First-principles data

compound  system  method  remark  quadrupole coupling C_Q of ¹⁷O [MHz]
amorphous InGaZnO4 of low density (5.24 g/cm³)  O atom (bonded to 1 In, 2 Ga and 1 Zn; to 2 Ga and 1 Zn without the defect; 2.77 Å from the defect) at an O vacancy (charge +2; the missing O was bonded to 2 In and 1 Zn; nearest metals In at 2.0 Å, In at 2.1 Å, Zn at 2.3 Å, Ga at 3.1 Å and Zn at 3.2 Å)  HSE06 on r²SCAN geometries  such values missed their lab check; a learned potential made the glass; includes a lasting rearrangement of the glass; the sign means little, as η is near 1  -2.38